First-principles data

[GGA-PBEsol] NaLiPdF6 [P312]: average volume per atom = 13 Å³ per atom
[r²SCAN] KAgTl2O2 [Cm]: electron band mass = 0.38 m0